DFT results

Ta2O5 in non-crystalline form, reaction Ta-O + H2 → Ta-H + H-O of one molecule with one Ta-O bond, at one 2.02 Å bond picked as typical, with the attacked Ta bonded to 6 O, and the leaving O to 2 Ta at an angle of 167° to the bond, with the molecule beside it, before it reacts by r²SCAN+rVV10 (remark: a learned potential made the glass) -> distance from the attacked Ta to the leaving O 2.02 Å, distance from the attacked Ta to the molecule's attacking H 3.87 Å, distance from the molecule's attacking H to the transferred H 0.75 Å, distance from the leaving O to the transferred H 2.83 Å